Crystal & System & Theory & Remark & Result \\
\hline
O-doped Σ11 (113)[1-10] symmetric tilt grain boundary in bcc Mo & 0.99 nm² per solute atom & PBEsol & only its sign in r2SCAN was checked against measurements & Rice-Wang change in the work of separation per solute atom (negative if embrittling) (solute at its most stable site on either fracture surface) -1.64 eV \\
Mn at the coincidence interface of Mo(001) with TiN(001) & one solute atom per 0.79 nm², matched at 8:9 surface cells, rotated by 45°, TiN strained by -0.7% and -0.7% & r²SCAN & this method missed its lab check; an idealized interface, with no sites tried inside the TiN & Rice-Wang change in the work of separation per solute atom (negative if embrittling) (solute on the Mo fracture surface) -0.03 eV; change in the work of separation per area (solute on the Mo fracture surface) -0.01 J/m² \\
Ti substituting for Sc at the Σ3 (112)[1-10] symmetric tilt grain boundary in L12 Al3Sc & one solute atom per 1.64 nm² & r²SCAN & not checked against measurements; the host has moments that may be an artifact; the cut leaves faces that lie above the crystal's plain ones & Rice-Wang change in the work of separation per solute atom (negative if embrittling) (solute left where the cleavage finds it) 0.72 eV; change in the work of separation per area (solute left where the cleavage finds it) 0.07 J/m²; free-surface segregation energy from a substitutional site in bulk Al3Sc (negative if bound) (solute left where the cleavage finds it) 0.28 eV \\
Bi-doped Σ3 (112)[1-10] symmetric tilt grain boundary of fcc Cu & 0.63 nm² per solute atom & PBEsol & only its sign in r2SCAN was checked against measurements & Rice-Wang change in the work of separation per solute atom (negative if embrittling) (solute left where the cleavage finds it) -1.28 eV \\
S segregant at the Al-terminated Rh(111)/α-Al2O3(0001) coincidence interface & area per solute 0.75 nm², supercell with 3:1 surface cells, rotation angle 30°, in-plane strains in Al2O3 of -2.2% and -2.2% & PBEsol & the same calculation in r2SCAN missed its lab check; an idealized interface, with no sites tried inside the Al2O3; the cell's two interfaces act on each other across the thin layer & Rice-Wang change in the work of separation per solute atom (negative if embrittling) (solute on the Rh fracture surface) -2.18 eV \\
As substituting for Si at the Σ11 (113)[1-10] symmetric tilt grain boundary in fluorite NiSi2 & one solute atom per 0.72 nm² & RPBE & not checked against measurements & Rice-Wang change in the work of separation per solute atom (negative if embrittling) (solute at its most stable site on either fracture surface) -0.86 eV \\
Co impurity at the hcp-Ru Σ13(31-40)[0001] STGB & 0.83 nm² per solute atom & r²SCAN & only its sign was checked against measurements; the host has moments that may be an artifact & Rice-Wang change in the work of separation per solute atom (negative if embrittling) (solute at its most stable site on either fracture surface) -0.22 eV; change in the work of separation per area (solute at its most stable site on either fracture surface) -0.04 J/m² \\
N at the Ru(0001)/TiN(001) coincidence interface & area per solute 1.01 nm², supercell with 16:11 surface cells, rotation angle 4.3°, in-plane strains in TiN of 3.1% and -0.2% & PBEsol & the same calculation in r2SCAN missed its lab check; an idealized interface, with no sites tried inside the TiN & Rice-Wang change in the work of separation per solute atom (negative if embrittling) (solute on the Ru fracture surface) -2.12 eV \\
Si at the coincidence interface of Ru(0001) with Si-terminated 3C-SiC(111) & area per solute 0.76 nm², supercell with 4:3 surface cells, rotation angle 30°, in-plane strains in SiC of 1.4% and 1.4% & r²SCAN & this method missed its lab check; an idealized interface, with no sites tried inside the SiC; includes a transfer of charge that parted faces wouldn't have & Rice-Wang change in the work of separation per solute atom (negative if embrittling) (solute on the SiC fracture surface) 0.09 eV; change in the work of separation per area (solute on the SiC fracture surface) 0.02 J/m² \\
interstitial nitrogen at the coincidence boundary between B20-type CoSi(001) and the Ti-terminated TiN(111) surface & area per solute 1.15 nm², supercell with 6:15 surface cells, rotation angle 0°, in-plane strains in TiN of 1.5% and -2.4% & r²SCAN & this method missed its lab check; an idealized interface, with no sites tried inside the TiN; the host has moments that may be an artifact; the interface was relaxed in a higher electronic state; the conductor would break within itself first & Rice-Wang change in the work of separation per solute atom (negative if embrittling) (solute on the CoSi fracture surface) 0.54 eV; change in the work of separation per area (solute on the CoSi fracture surface) 0.08 J/m² \\
P→Ir substitution (P in place of Ir) at the Σ3 (112)[1-10] symmetric tilt GB in CsCl-structure IrAl & 0.88 nm² per solute atom & PBEsol & not checked against measurements & Rice-Wang change in the work of separation per solute atom (negative if embrittling) (solute at its most stable site on either fracture surface) -3.72 eV \\
fcc Rh symmetric tilt Σ5 (310)/[001] GB with S solute & 0.91 nm² per solute atom & r²SCAN & only its sign was checked against measurements & Rice-Wang change in the work of separation per solute atom (negative if embrittling) (solute left where the cleavage finds it) -1.96 eV; change in the work of separation per area (solute left where the cleavage finds it) -0.34 J/m² \\
Si replacing Sc at the coincidence interface between Al3Sc(111) and Ru(0001) & areal solute density 1/0.87 nm⁻², commensurate 3:13 surface cells, θ = 16.1°, ε(Ru) = 2.7%, 2.7% & RPBE & the same calculation in r2SCAN missed its lab check; an idealized interface, with no sites tried inside the Ru; the conductor would break within itself first & Rice-Wang change in the work of separation per solute atom (negative if embrittling) (solute on the Al3Sc fracture surface) 0.91 eV \\
S substituting for Si at the (211) twin boundary in C11b MoSi2 & one solute atom per 0.85 nm² & PBEsol & not checked against measurements & Rice-Wang change in the work of separation per solute atom (negative if embrittling) (solute at its most stable site on either fracture surface) -1.51 eV \\
substitutional Cl on Ru sites at the RuAl(110)/TaN(0001) interface (WC-type TaN, Ta-terminated) & area per solute 1.51 nm², supercell with 6:10 surface cells, rotation angle 24.7°, in-plane strains in TaN of 1.6% and -0.5% & PBEsol & the same calculation in r2SCAN missed its lab check; an idealized interface, with no sites tried inside the TaN; the conductor would break within itself first & Rice-Wang change in the work of separation per solute atom (negative if embrittling) (solute on the TaN fracture surface) -4.88 eV \\
S substituting for Si at the tetragonal MoSi2(110)/Ti-terminated TiN(111) coincidence interface & area per solute 0.71 nm², supercell with 4:9 surface cells, rotation angle 0.1°, in-plane strains in TiN of 0.9% and 0.6% & RPBE & the same calculation in r2SCAN missed its lab check; an idealized interface, with no sites tried inside the TiN; the conductor would break within itself first & Rice-Wang change in the work of separation per solute atom (negative if embrittling) (solute on the MoSi2 fracture surface) -1.30 eV \\